First-principles data

rev-vdW-DF2 predicts that the reaction MoO2I2* → MoO2I* + I* on Mo(110) precovered with 7.1 CH3 per nm² (1.12 nm² cell) (remark: this method missed its lab check on clean surfaces' barriers; the barrier may be too high, as the path starts above the reactants' lowest state; the saddle has no imaginary mode on a rigid slab; DFT didn't follow the whole path) has a forward barrier E_a,fwd, referenced to the adsorbed reactant of 0.88 eV, an apparent activation energy relative to the gas-phase reactant of -2.44 eV and a change in apparent activation energy relative to the clean surface, both measured from the gas phase of 3.49 eV.

r2SCAN+rVV10//rev-vdW-DF2 predicts that the reaction CuH* → Cu* + H* on Al/Cu-terminated θ-CuAl2(101) (remark: the same calculation in rev-vdW-DF2 missed its lab check) has a forward barrier E_a,fwd, referenced to the adsorbed reactant of 0.02 eV.

rev-vdW-DF2 gives the bond-breaking step that turns adsorbed SiF3I into adsorbed SiF3 plus iodine adatom on Co/Si-terminated CoSi2(110) (remark: this method missed its lab check) a forward barrier E_a,fwd, referenced to the adsorbed reactant of 0.30 eV and an apparent activation energy relative to the gas-phase reactant of -0.20 eV.

RPBE//rev-vdW-DF2 gives the dissociation of adsorbed Ni(CH2CHCH2)2 into adsorbed Ni(CH2CHCH2) and CH2CHCH2 on the Al/Ni-terminated NiAl(110) surface bearing 2.1 CH3CH(CH2)CH3 per nm² (surface cell area 0.94 nm²) (remark: the reactant is unbound in this method, so this means little; the top lies below the separated reactants or products) a forward barrier E_a,fwd, referenced to the adsorbed reactant of -0.02 eV.